Simulation summary

[BEEF-vdW] CaNi3ZnAl in P2/m, -1.5% uniaxial strain along [100], other dimensions held: density of states within about 0.2 eV of the Fermi level = 0.556 states/eV per atom, energy relative to the unstrained cell = 1.865 meV/atom, uniaxial stress, positive in tension = -2.518 GPa
[LDA] BaAu2Sn2 in P21/m (remark: doubtful): density of states within about 0.2 eV of the Fermi level = 0.467 states/eV per atom
[BLYP] BaVN3 in Cmcm: density of states within about 0.2 eV of the Fermi level = 0.170 states/eV per atom
[SCAN] WAu3 in Pmmm, on the lattice of WPt3: density of states within about 0.2 eV of the Fermi level = 0.494 states/eV per atom, mean Fermi velocity = 4.871 10⁵ m/s
[LDA] Cu5In in C2/m: density of states within about 0.2 eV of the Fermi level = 0.309 states/eV per atom
[HSE06] TaVMoIr in F-43m: density of states within about 0.2 eV of the Fermi level = 0.644 states/eV per atom, mean Fermi velocity = 3.589 10⁵ m/s
[r2SCAN+rVV10] Hf2ZrN in Cmmm, +2.4% uniaxial strain along [010], other dimensions held: density of states within about 0.2 eV of the Fermi level = 0.441 states/eV per atom, mean Fermi velocity = 4.070 10⁵ m/s, energy relative to the unstrained cell = 8.284 meV/atom, uniaxial stress, positive in tension = 6.113 GPa
[optB86b-vdW] Ta2Nb2CN in P3m1, -1% biaxial strain in the (0001) plane: density of states within about 0.2 eV of the Fermi level = 0.393 states/eV per atom, energy relative to the unstrained cell = 4.057 meV/atom, mean in-plane stress, positive in tension = -4.681 GPa
[rev-vdW-DF2] Sc2CuSn in F-43m: density of states within about 0.2 eV of the Fermi level = 1.898 states/eV per atom, mean Fermi velocity = 1.474 10⁵ m/s
[optB88-vdW] TaNb2Ru2N5 in P3m1: density of states within about 0.2 eV of the Fermi level = 0.851 states/eV per atom
[LDA] Ti3Ru in Pm-3n: density of states within about 0.2 eV of the Fermi level = 1.401 states/eV per atom
[v2-sregTM] WRu in Pm-3m, on the lattice of TiRu: density of states within about 0.2 eV of the Fermi level = 1.356 states/eV per atom, mean Fermi velocity = 4.345 10⁵ m/s, spin polarisation near the Fermi level = 26.36 %
[BLYP] ordered TaAs0.5P0.5 in Imm2: density of states within about 0.2 eV of the Fermi level = 0.156 states/eV per atom, mean Fermi velocity = 3.208 10⁵ m/s
[r²SCAN] Cr3N2 in R-3m, on the lattice of Mo3N2: density of states within about 0.2 eV of the Fermi level = 1.021 states/eV per atom
[r²SCAN] VHf2MoC4 in Pmmm: density of states within about 0.2 eV of the Fermi level = 0.421 states/eV per atom
[r2SCAN+SOC] CuAuSn in I4/mmm, +4.5% uniaxial strain along [110]: density of states within about 0.2 eV of the Fermi level = 0.302 states/eV per atom, uniaxial stress, positive in tension = 2.475 GPa
[HSE06] Ba3Y in Pmm2: density of states within about 0.2 eV of the Fermi level = 1.314 states/eV per atom
[r2SCAN+SOC] Li2Ga in Cmcm, +2% uniaxial strain along [010], other dimensions held: density of states within about 0.2 eV of the Fermi level = 0.218 states/eV per atom, energy relative to the unstrained cell = 1.112 meV/atom, uniaxial stress, positive in tension = 1.095 GPa
[vdW-DF2] 1T-niobium ditelluride in P-3m1, +2.25% uniaxial strain along [11-20]: density of states within about 0.2 eV of the Fermi level = 0.851 states/eV per atom, mean Fermi velocity = 3.209 10⁵ m/s, energy relative to the unstrained cell = 3.193 meV/atom, uniaxial stress, positive in tension = 1.449 GPa
[LDA] Ta2Co in I4/mcm: density of states within about 0.2 eV of the Fermi level = 0.798 states/eV per atom
[r²SCAN] WTiSi3C5 in P3m1, -2.4% uniaxial strain along [11-20], other dimensions held (remark: doubtful: the cells may differ in a second way, such as a distortion that only some of them made, so their differences needn't come from the stated change): density of states within about 0.2 eV of the Fermi level = 0.222 states/eV per atom, energy relative to the unstrained cell = 5.555 meV/atom, uniaxial stress, positive in tension = -8.861 GPa
[r²SCAN] Pt8NiPd in P4/m, +1.6% biaxial strain in the (001) plane (remark: doubtful: the run may have ended in a false, metastable or unconverged electronic or spin state): density of states within about 0.2 eV of the Fermi level = 1.349 states/eV per atom, spin polarisation near the Fermi level = -23.72 %, largest spin moment on one atom = 1.082 μB, energy relative to the unstrained cell = 5.100 meV/atom
[HSE12s] Hf2Ni in I4/mcm: density of states within about 0.2 eV of the Fermi level = 0.436 states/eV per atom
[HSE06] Sc3Ir2Ga in P4/mmm (remark: doubtful): density of states within about 0.2 eV of the Fermi level = 0.191 states/eV per atom
[LDA+SOC] SrLaAuIn in F-43m: density of states within about 0.2 eV of the Fermi level = 0.791 states/eV per atom, mean Fermi velocity = 4.001 10⁵ m/s
[r²SCAN] PdNb2S4Se2 in C2/m, +1% uniaxial strain along [010], other dimensions held: density of states within about 0.2 eV of the Fermi level = 0.168 states/eV per atom
[PBEsol] MgSc2Cu in P4/mmm (remark: doubtful: the average over energy may be far from the value at the Fermi level itself, and can even change the other way): density of states within about 0.2 eV of the Fermi level = 0.863 states/eV per atom, mean Fermi velocity = 2.839 10⁵ m/s
[HSE06] L12 NbRh3, +3% biaxial strain in the (110) plane: density of states within about 0.2 eV of the Fermi level = 0.388 states/eV per atom, mean Fermi velocity = 6.540 10⁵ m/s, energy relative to the unstrained cell = 44.95 meV/atom, mean in-plane stress, positive in tension = 15.80 GPa
[r2SCAN+rVV10] GeNb3C3Sn in Pmm2, +0.5% biaxial strain in the (001) plane: density of states within about 0.2 eV of the Fermi level = 0.464 states/eV per atom, energy relative to the unstrained cell = 0.300 meV/atom, mean in-plane stress, positive in tension = 0.637 GPa
[LAK] La2Ni3P4 in P-4m2: density of states within about 0.2 eV of the Fermi level = 0.389 states/eV per atom
[PBEsol] TiCuAl3 in I4mm (remark: doubtful: the average over energy may be far from the value at the Fermi level itself, and can even change the other way): density of states within about 0.2 eV of the Fermi level = 0.421 states/eV per atom
[HSE03] La2Ir2Ag in Immm: density of states within about 0.2 eV of the Fermi level = 0.522 states/eV per atom